Formula & Symmetry & System & Theory & Remark & Result \\
\hline
ZnGaInO$_{4}$ & - & PKA on the O sublattice, Ga/Zn-ordered layered cell with b shortest and c longest, coordinated by 2 Ga and 2 Zn, 182-atom cell, 0 K, kick direction [0.54 1 0.46], 52° off the closest bond direction, missing the In atom 4.6 Å downrange by 1.1 Å, one MD trajectory at 14.3 eV recoil energy & r2SCAN molecular dynamics & may be off, as a trajectory didn't conserve energy well & PKA kinetic energy at t = 312.66 fs 0.08 eV \\
GaN & P63mc & recoiling N atom, wurtzite structure, bonded to 4 Ga, 192-atom cell at 0 K, kicked about 3° off [10-10], 59° from pointing at a bonded neighbour, on a line that passes 0.5 Å from the Ga atom 3.7 Å ahead, one trajectory after a recoil of 20.6 eV & r2SCAN molecular dynamics & - & PKA kinetic energy at t = 292.6 fs 0.10 eV; PKA kinetic energy at t = 439.21 fs 0.03 eV \\
AlAs & F$\bar{4}$3m & PKA on the Al sublattice, one simulation of a primary knock-on atom with 4 bonds to arsenic, 0 K cell of 144 atoms, launched with 24.8 eV roughly 3° off [111] and 3° from head-on toward a bonded neighbor, launch line passing 0.1 Å from the arsenic atom 2.5 Å ahead & r2SCAN molecular dynamics & - & PKA kinetic energy at t = 409.22 fs 0.07 eV; PKA kinetic energy at t = 608.88 fs 0.04 eV \\
WSe$_{2}$ & - & PKA on the Se sublattice, 2H form, one trajectory with 51.4 eV transferred to an atom bound to 3 tungsten atoms, supercell of 150 atoms at 0 K on the r2SCAN+rVV10 lattice, initial momentum approx. 3° off [10$\bar{1}$0] and 65° off the direction toward a bonded neighbour, its line passing 1.5 Å from the W site 3.9 Å further on & r2SCAN molecular dynamics & - & PKA kinetic energy at t = 695.35 fs 0.20 eV; PKA kinetic energy at t = 1040.34 fs 0.08 eV \\
GaP & F-43m & recoiling P atom, bonded to 4 Ga, 144-atom cell at 0 K, kicked about 3° off [-1-1-1], 3° from pointing at a bonded neighbour, on a line that passes 0.1 Å from the Ga atom 2.4 Å ahead, one trajectory after a recoil of 14.3 eV & r2SCAN molecular dynamics & the pseudopotentials are a few % off in the closest collision & PKA kinetic energy at t = 3.6 fs 13.26 eV; PKA kinetic energy at t = 6.12 fs 10.65 eV; PKA kinetic energy at t = 9.06 fs 5.35 eV; PKA kinetic energy at t = 12.87 fs 0.20 eV; PKA kinetic energy at t = 16.93 fs 1.57 eV; PKA kinetic energy at t = 26.25 fs 4.33 eV \\
WS$_{2}$ & - & PKA on the W sublattice, 2H, PKA with 6 S neighbours, 150 atoms, T = 0 K, r2SCAN+rVV10 lattice, ≈3° from the reverse of one bond vector, 42° from the closest bond vector, θ$_{c}$ = 47°, passing 1.3 Å from the S atom 3.8 Å ahead, one run with E$_{PKA}$ = 20.6 eV & r2SCAN molecular dynamics & - & PKA kinetic energy at t = 10.18 fs 17.71 eV; PKA kinetic energy at t = 12.79 fs 16.26 eV; PKA kinetic energy at t = 18.38 fs 13.04 eV; PKA kinetic energy at t = 27.92 fs 9.26 eV; PKA kinetic energy at t = 44.32 fs 6.92 eV; PKA kinetic energy at t = 61.82 fs 5.14 eV \\
Si2N2O & - & recoiling Si atom, sinoite structure, axes c < b < a, bonded to 3 N and 1 O, 200-atom cell at 0 K, kicked along [-0.25 0.69 1], 46° from pointing at a bonded neighbour, on a line that passes 0.5 Å from the O atom 3.3 Å ahead, one trajectory after a recoil of 46.9 eV & r2SCAN molecular dynamics & - & PKA kinetic energy at t = 3.77 fs 40.32 eV; PKA kinetic energy at t = 5.06 fs 37.03 eV; PKA kinetic energy at t = 7.79 fs 31.88 eV; PKA kinetic energy at t = 10.75 fs 25.43 eV; PKA kinetic energy at t = 16.8 fs 8.15 eV; PKA kinetic energy at t = 25.04 fs 5.75 eV \\